DFT results

We ran r2SCAN with HSE06 band edges on a Pb substitutional on In in IGZO (ZnInGaO4) (R3m) and found that its unpaired electrons (charge +1) is 0.00, its unpaired electrons (charge 0) is 1 and its unpaired electrons (charge -1) is 0.00.